Calculated properties

When an O atom (bonded to 1 In, 1 Ga and 1 Zn; 2.91 Å from the defect) at an O vacancy (charge +2; the missing O was bonded to 1 In, 1 Ga and 2 Zn; nearest metals Zn at 2.1 Å, Zn at 2.3 Å, In at 2.5 Å, Zn at 3.0 Å and Ga at 3.1 Å) in amorphous InGaZnO4 generated with a cooling rate of 3 K/ps is calculated with r²SCAN (remark: not checked against measurements; a learned potential made the glass; includes a lasting rearrangement of the glass; without the cell's charged background, about 0.2 eV higher per unit of positive charge; with the core hole its sign may differ), the O 1s binding energy shift without final-state effects, relative to the O average in the defect-free film is 0.34 eV and the initial-state contribution to the O 1s binding energy shift, referenced to the same atom with no defect present is 0.01 eV.